Computed values

PBEsol ΔSCF on r2SCAN+rVV10 geometries run on α-cristobalite SiO₂(101) with 4.9 Q³ silanols/nm², C atom (in C6H17HfN2Se; bonded to 2 H, N and C; one of 2 alike) of the adsorbed product of the step O-Hf(NEtMe)3* + H2Se → O-Hf(NEtMe)2(SeH)* + HNEtMe (earlier: Hf(NEtMe)4 binds at O-H and loses NEtMe as HNEtMe), surface coverage 0.61 nm⁻² (remark: its lab check passed, but had no case like this; the product may have lower forms) finished: BE(C 1s) relative to E_vac of the surface prior to adsorption (single-line experimental calibration) = 290.56 eV